DFT (PBEsol) gives a neutral Sn-site vacancy (V$_{\mathrm{Sn}}$) (next to 6 Ag and 3 Sc) in trigonal ScAgSn [P31m] (relative to the pure elements, supercell of 27 atoms) an E$_{form}$ of 1.9 eV.